a single Fe adatom at a B step (with a triangular microfacet) of Hf(0001) by transition-state theory on RPBE with PBEsol's prefactor (remark: the same calculation in r2SCAN+rVV10 missed its lab check on barriers; the adatom is metastable, as it's lower once it enters or rearranges the surface; functionals disagree on its spin; the prefactor is assumed, and may be tenfold off) -> rate per path of descending the step by exchange (25 °C) 2.7e+07 s⁻¹, rate per path of descending the step by exchange (100 °C) 3.3e+08 s⁻¹, rate per path of descending the step by exchange (250 °C) 5.8e+09 s⁻¹, rate per path of descending the step by exchange (400 °C) 2.8e+10 s⁻¹